Computed values

Task: estimate the PBEsol on r2SCAN geometries result for Ge migration by the vacancy mechanism in PtAl2 [Fm-3m] (on Al's site, paired with a vacancy of Al) (remark: not checked against measurements; activation energies built on it missed their lab check).
Answer: activation energy for migration in three dimensions 1.20 eV and maximum saddle-point energy of the dopant-moving jumps, with the lowest dopant–vacancy pair as zero 1.20 eV

Q: What does DFT-r2SCAN give for As on Al's site near the interface of Al2O3 on cation-terminated In0.5Ga0.5As(001) (1.5 Å into the amorphous Al2O3 from interface 1, the upper cation-terminated (001) face of In0.5Ga0.5As against Al2O3, at a site bonded to 4 O) (remark: one site in one model; shallow levels aren't counted)?
A: The charge state stable throughout the band gap of In₀.₅Ga₀.₅As is 0.00 e.

Q: What does DFT-HSE06 give for an Au_Si-Se_Si pair in elemental silicon (charge +1, spin 1, about C3v symmetry, nucleus: Si with 3 Si at 2.33 to 2.34 Å and 1 Au at 2.40 Å, 2.4 Å from the atom with the most spin, mean of 3 alike) (remark: the ground state is unsure; the isotropic part lacks core polarization)?
A: The isotropic part of the ²⁹Si hyperfine tensor is -46.1 MHz and the ²⁹Si anisotropic hyperfine parameter b (with A∥ = a + 2b) is -15.6 MHz.

Task: estimate the rev-vdW-DF2 result for Ir(CH₂CHCH₂)₃* on O-precovered Ir(211), 7.7 O nm⁻² (periodic surface cell of 1.82 square nanometres) (remark: this method missed its lab check on clean surfaces; it binds differently on the clean surface).
Answer: ΔE_ads relative to the clean surface (positive = weaker adsorption) 3.37 eV

Q: What does DFT-HSE06 give for Pt_Mg in cubic MgSe₈Zn₇ [#216] (chemically ordered alloy) (remark: spin-orbit coupling matters here, and is left out; less sure for a partly filled d or f shell; the host's gap may be too narrow)?
A: The E(1+/0) - E_VBM is 0.71 eV, the E_CBM - E(1+/0) is 1.78 eV, the E(0/1-) - E_VBM is 1.73 eV and the E_CBM - E(0/1-) is 0.77 eV.

Task: estimate the HISS + one-dimensional multiphonon theory with HSE06 coupling result for Sn_La in hexagonal lanthanum sesquioxide [#164] (spin magnetic moments of 1 and 0 μB in charge states 0 and -1, respectively) (remark: one charge is never the lowest (negative U); other routes probably dominate; such values missed their lab check badly, and real capture can be far faster).
Answer: electron trapping cross-section at 300 K, direct multiphonon mechanism, trap charge 0 before capture 8.2e-22 cm²

Task: estimate the TASK result for Ga on As's site near the interface of Al2O3 on As-terminated GaAs(001) (6.5 Å into the GaAs from interface 2, the lower As-terminated (001) face of GaAs against Al2O3, at a site bonded to 4 Ga) (remark: one site in one model; the same calculation in HSE06 missed its lab check).
Answer: defect transition level (-1/-2) above E_V of GaAs 0.74 eV

Task: estimate the r2SCAN + one-dimensional multiphonon theory with HSE06 coupling result for F_As in gallium monoarsenide (spin magnetic moments of 0 and 1 μB in charge states +2 and +1, respectively) (remark: one charge is never the lowest (negative U); such values missed their lab check badly, and real capture can be far faster).
Answer: direct non-radiative multiphonon capture cross-section for holes at 300 K, defect initially in charge state +1 6.6e-16 cm²